HSE06 run on CeCuOTe [P21/m] finished: computed least direct gap = 2.10 eV
HSE06 run on HK3Te [Pm-3m] finished: computed least direct gap = 4.11 eV, computed band gap with spin-orbit coupling = 3.66 eV, computed least direct gap with spin-orbit coupling = 3.87 eV
r²SCAN run on barium rhodium sulfide BaRh4S8 [C2/m] finished: computed least direct gap = 1.29 eV
HSE06 run on C14H14O7Zn [P21] finished: computed least direct gap = 3.59 eV, computed band gap with spin-orbit coupling = 3.59 eV